Computed values

hydroxylated (001) surface of monoclinic HfO2 with 7.6 bridging OH groups per nm², C atom (in CH3AlCl; bonded to 3 H and Al) of the adsorbed product of the step O-H* + AlMe2Cl → O-AlMeCl* + CH4, coverage 0.95 per nm² / r2SCAN ΔSCF on r2SCAN+rVV10 geometries (remark: its lab check passed, but had no case like this; the product may have lower forms) / C 1s binding energy (referenced to the vacuum level of the adsorbate-free surface, calibrated to one measured line): 288.06 eV
β-Si3N4(0001) surface with 6.0 OH and 6.0 NH groups per nm², C atom (in C12H33N4Zr; bonded to 2 H, N and C; C-N 1.45 Å, C-C 1.52 Å; one of 3 alike) of reacted Zr(NEtMe)4 (turned into C12H33N4Zr (with H from the slab, on O)), coverage 0.67 per nm² / PBEsol ΔSCF on r2SCAN+rVV10 geometries (remark: its lab check passed, but had no case like this; the surface is metastable, as it has a lower form; other products may be lower) / C 1s binding energy (referenced to the vacuum level of the adsorbate-free surface, calibrated to one measured line): 290.61 eV
pristine TiN(100), C atom (bonded to 2 H and 2 F) of intact adsorbed CH2F2, coverage 0.86 per nm² / RPBE ΔSCF on r2SCAN+rVV10 geometries (remark: its lab check passed, but had no case like this; the hole is probably overscreened in this small cell) / C 1s BE (vs. E_F, one-point calibration to experiment): 290.55 eV
bare C54-TiSi2(001), C atom (bonded to 3 H and C; 3.2 Å above the adsorbate-free surface's top heavy atom; one of 5 alike) of intact adsorbed W(NtBu)2(NMe2)2, coverage 0.64 per nm² / PBEsol ΔSCF on r2SCAN+rVV10 geometries (remark: its lab check passed, but had no case like this; the thin slab distorts; the surface is metastable, as it has a lower form; partly dissociated, with a bond stretched by over 18%; a bond of the surface opens) / C 1s BE (vs. E_F, one-point calibration to experiment): 284.45 eV
Ru(0001)-(2×2) with 0.25 ML of O in hcp sites, C atom (bonded to 2 H, N and C; one of 2 alike) of intact adsorbed SiH3(NEt2), coverage 0.99 per nm² / PBEsol ΔSCF on r2SCAN+rVV10 geometries (remark: its lab check passed, but had no case like this; at best metastable, as a reacted form is lower; the hole is probably overscreened in this small cell) / C 1s BE (vs. E_F, one-point calibration to experiment): 285.60 eV
dehydrated a-SiO2 (strained, exposed Si sites, 1.4 free OH nm⁻²), C atom (bonded to 3 H and N; one of 6 alike) of intact adsorbed ZrCp(NMe2)3, coverage 0.69 per nm² / HSE06 ΔSCF on r2SCAN+rVV10 geometries (remark: its lab check passed, but had no case like this; one small patch, and a learned potential made the glass; the surface is metastable, as it has a lower form; partly dissociated, with a bond stretched by over 18%; at best metastable, as a reacted form is lower) / C 1s binding energy (referenced to the vacuum level of the adsorbate-free surface, calibrated to one measured line): 291.74 eV
a-Al2O3 with OH coverage of 7.2 nm⁻², C atom (in C11H24N3Zr; bonded to 3 H and N; one of 6 alike) of reacted ZrCp(NMe2)3 (turned into C11H24N3Zr (with H from the slab, on O)), coverage 0.45 per nm² / r2SCAN ΔSCF on r2SCAN+rVV10 geometries (remark: its lab check passed, but had no case like this; one small patch, and a learned potential made the glass; the surface is metastable, as it has a lower form; other products may be lower) / C 1s binding energy (referenced to the vacuum level of the adsorbate-free surface, calibrated to one measured line): 290.82 eV
clean (110) surface of tungsten, C atom (bonded to 2 H, N and C; one of 3 alike) of intact adsorbed Hf(NEtMe)4, coverage 0.67 per nm² / PBEsol ΔSCF on r2SCAN+rVV10 geometries (remark: its lab check passed, but had no case like this) / C 1s BE (vs. E_F, one-point calibration to experiment): 285.57 eV
hydroxylated (-111) surface of monoclinic ZrO2 with 4.5 bridging OH groups per nm², C atom (bonded to 2 F and 2 C; one of 4 alike) of intact adsorbed octafluorocyclobutane, coverage 0.75 per nm² / HSE06 ΔSCF on r2SCAN+rVV10 geometries (remark: its lab check passed, but had no case like this) / C 1s binding energy (referenced to the vacuum level of the adsorbate-free surface, calibrated to one measured line): 296.80 eV
(0001)-oriented wurtzite-phase ZnO, surface-hydroxylated to 5.6 bridging OH groups/nm², C atom (in C2H5O; bonded to 2 H, O and C) of the adsorbed product of the step OH* + EtOH → OEt* + H2O, coverage 0.92 per nm² / PBEsol ΔSCF on r2SCAN+rVV10 geometries (remark: the slab has an unscreened polarization field; the slab's own field lowers the top's lines by roughly 0.2 eV against the substrate's; the product may have lower forms) / C 1s binding energy (referenced to the vacuum level of the adsorbate-free surface, calibrated to one measured line): 289.84 eV
bare Al(111), C atom (in C2H6Al; bonded to 3 H and Al; one of 2 alike) of the adsorbed product of the step AlMe3 → AlMe2* + Me*, coverage 0.91 per nm² / r2SCAN ΔSCF on r2SCAN+rVV10 geometries (remark: its lab check passed, but had no case like this; the product may have lower forms) / C 1s BE (vs. E_F, one-point calibration to experiment): 283.33 eV
hydroxylated rutile SnO2(110), with 4.7 terminal OH and 4.7 bridging OH per nm², C atom (in C2F3O2; bonded to 2 O and C) of the adsorbed product of the step OH* + CF3COOH → O2CCF3* + H2O, coverage 0.78 per nm² / PBEsol ΔSCF on r2SCAN+rVV10 geometries (remark: its lab check passed, but had no case like this; the product may have lower forms; less sure, as electrons probably drifted into a level that the hole pulls down) / C 1s binding energy (referenced to the vacuum level of the adsorbate-free surface, calibrated to one measured line): 293.98 eV
bare AlN(10-10), C atom (in C6H18N3Ti; bonded to 3 H and N; C-N 1.46 Å) of the adsorbed product of the step Ti(NMe2)4 → Ti(NMe2)3* + NMe2*, coverage 1.08 per nm² / r2SCAN ΔSCF on r2SCAN+rVV10 geometries (remark: its lab check passed, but had no case like this; the product may have lower forms) / C 1s binding energy (referenced to the vacuum level of the adsorbate-free surface, calibrated to one measured line): 290.27 eV
Ge(100)-(2×1), with one H on each dimer atom, C atom (in C4H10AlO; bonded to H, O and 2 C) of the adsorbed product of the step Ge-H* + AlMe2(OiPr) → Ge-AlMe(OiPr)* + CH4, coverage 0.78 per nm² / HSE06 ΔSCF on r2SCAN+rVV10 geometries (remark: its lab check passed, but had no case like this; the product may have lower forms) / C 1s binding energy (referenced to the vacuum level of the adsorbate-free surface, calibrated to one measured line): 290.87 eV
Si(111) surface with each topmost Si atom capped by one CH3, surface C atom (bonded to 3 H, and to F of the adsorbate; 2.6 Å above the adsorbate-free surface's top heavy atom) beside reacted F2 (split into CH3F (with CH3 from the slab, with no bond to the surface) and F (on Si)), coverage 0.87 per nm² / PBEsol ΔSCF on r2SCAN+rVV10 geometries (remark: other products may be lower) / C 1s binding energy (referenced to the vacuum level of the adsorbate-free surface, calibrated to one measured line): 291.81 eV
bare anatase TiO2(101), C atom (bonded to 3 H and C) of intact adsorbed BuSH, coverage 0.86 per nm² / r2SCAN ΔSCF on r2SCAN+rVV10 geometries (remark: its lab check passed, but had no case like this) / C 1s binding energy (referenced to the vacuum level of the adsorbate-free surface, calibrated to one measured line): 290.10 eV
clean (110) surface of tantalum, C atom (in C6H18HfN3; bonded to 3 H and N; C-N 1.47 Å; one of 5 alike) of the adsorbed product of the step Hf(NMe2)4 → Hf(NMe2)3* + NMe2*, coverage 0.81 per nm² / PBEsol ΔSCF on r2SCAN+rVV10 geometries (remark: its lab check passed, but had no case like this; the product may have lower forms) / C 1s BE (vs. E_F, one-point calibration to experiment): 285.59 eV
bare θ-TaN(0001), ending in Ta, C atom (in C2H6N; bonded to 3 H and N, and to Ta of the surface; one of 2 alike) of reacted SiMe2(NMe2)2 (split into C4H12NSi (on Ta) and C2H6N (on Ta)), coverage 1.12 per nm² / r2SCAN ΔSCF on r2SCAN+rVV10 geometries (remark: its lab check passed, but had no case like this; the surface is metastable, as it has a lower form; other products may be lower) / C 1s BE (vs. E_F, one-point calibration to experiment): 285.73 eV
bare Cu(111), C atom (in C4H12N2Ti; bonded to 3 H and N; C-N 1.44 Å; one of 3 alike) of the adsorbed product of the step Ti(NMe2)3* → Ti(NMe2)2* + NMe2* (earlier: Ti(NMe2)4 dissociates at its bond to NMe2), coverage 1.14 per nm² / RPBE ΔSCF on r2SCAN+rVV10 geometries (remark: its lab check passed, but had no case like this; the product may have lower forms) / C 1s BE (vs. E_F, one-point calibration to experiment): 285.75 eV
hydroxylated (0001) slab of hexagonal La2O3 (OH coverage: 10.0 nm⁻²), C atom (bonded to 3 H and C) of intact adsorbed acetic acid, coverage 0.83 per nm² / r2SCAN ΔSCF on r2SCAN+rVV10 geometries (remark: its lab check passed, but had no case like this; one of several forms of this termination; the surface is metastable, as it has a lower form; at best metastable, as a reacted form is lower; a bond of the surface opens; a little less sure, as it converged slowly) / C 1s binding energy (referenced to the vacuum level of the adsorbate-free surface, calibrated to one measured line): 288.97 eV
clean (111) surface of platinum, C atom (in C4H10AlO; bonded to 3 H and C; one of 2 alike) of the adsorbed product of the step AlMe2(OiPr) → AlMe(OiPr)* + Me*, coverage 0.94 per nm² / RPBE ΔSCF on r2SCAN+rVV10 geometries (remark: its lab check passed, but had no case like this; the program warned about the relaxation's electronic state; the product may have lower forms) / C 1s BE (vs. E_F, one-point calibration to experiment): 284.04 eV
a-InGaZnO4 with OH coverage of 6.9 nm⁻², C atom (bonded to H and 2 C; C-C 1.41 to 1.42 Å) of intact adsorbed Pt(MeCp)Me3, coverage 0.86 per nm² / PBEsol ΔSCF on r2SCAN+rVV10 geometries (remark: its lab check passed, but had no case like this; one small patch, and a learned potential made the glass; the surface is metastable, as it has a lower form; partly dissociated, with a bond stretched by over 18%; a bond of the surface opens) / C 1s binding energy (referenced to the vacuum level of the adsorbate-free surface, calibrated to one measured line): 288.91 eV
hydroxyl-terminated bixbyite In2O3(111) with 3.4 bridging OH groups per square nanometer, C atom (in C4H10Ga; bonded to 3 H and C; one of 2 alike) of the adsorbed product of the step O-H* + GaEt3 → O-GaEt2* + C2H6, coverage 0.56 per nm² / HSE06 ΔSCF on r2SCAN+rVV10 geometries (remark: its lab check passed, but had no case like this; the product may have lower forms) / C 1s binding energy (referenced to the vacuum level of the adsorbate-free surface, calibrated to one measured line): 288.80 eV
Si0.5Ge0.5(100) surface with OH bound to the Si atom and H to the Ge atom of each dimer, on alternating sides of the row, C atom (in C4F6; bonded to F and 2 C, and to Ge of the surface) of reacted hexafluorobutadiene (inserted into a surface Ge-Si bond), coverage 0.82 per nm² / PBEsol ΔSCF on r2SCAN+rVV10 geometries (remark: its lab check passed, but had no case like this; one random arrangement of the alloy; other products may be lower) / C 1s binding energy (referenced to the vacuum level of the adsorbate-free surface, calibrated to one measured line): 291.60 eV
clean β-Ga2O3(010) surface, C atom (in CH3; bonded to 3 H, and to Ga of the surface) of reacted AlMe2Cl (split into CH3AlCl (on Ga and O) and CH3 (on Ga)), coverage 0.73 per nm² / r2SCAN ΔSCF on r2SCAN+rVV10 geometries (remark: its lab check passed, but had no case like this; the surface is metastable, as it has a lower form; other products may be lower) / C 1s binding energy (referenced to the vacuum level of the adsorbate-free surface, calibrated to one measured line): 289.12 eV
clean (111) surface of rhodium, C atom (bonded to H, 2 C and Pt) of intact adsorbed Pt(MeCp)Me3, coverage 1.01 per nm² / r2SCAN ΔSCF on r2SCAN+rVV10 geometries (remark: its lab check passed, but had no case like this; partly dissociated, with a bond stretched by over 18%) / C 1s BE (vs. E_F, one-point calibration to experiment): 283.40 eV
pristine Cu2O(111), C atom (in C2H5Zn; bonded to 3 H and C, and to Cu of the surface) of reacted ZnEt2 (split into C2H5Zn (on Cu and O) and C2H5O (with O from the slab, with no bond to the surface)), coverage 0.81 per nm² / PBEsol ΔSCF on r2SCAN+rVV10 geometries (remark: its lab check passed, but had no case like this; another termination may be more stable; the surface is metastable, as it has a lower form; includes a rearrangement of the slab; other products may be lower) / C 1s binding energy (referenced to the vacuum level of the adsorbate-free surface, calibrated to one measured line): 290.21 eV
p(2×1)-O/Mo(110) (0.5 ML, threefold hollow), C atom (in C12H30HfN3; bonded to 3 H and C; one of 6 alike) of reacted Hf(NEt2)4 (split into C12H30HfN3 (on O) and C4H10N (on Mo)), coverage 0.55 per nm² / r2SCAN ΔSCF on r2SCAN+rVV10 geometries (remark: its lab check passed, but had no case like this; other products may be lower) / C 1s BE (vs. E_F, one-point calibration to experiment): 284.52 eV
Ir(111) with a quarter monolayer of O adsorbed at fcc hollows in a (2×2) pattern, C atom (bonded to 3 H and C) of intact adsorbed EtCOOH, coverage 0.98 per nm² / RPBE ΔSCF on r2SCAN+rVV10 geometries (remark: its lab check passed, but had no case like this; at best metastable, as a reacted form is lower; the hole is probably overscreened in this small cell) / C 1s BE (vs. E_F, one-point calibration to experiment): 284.95 eV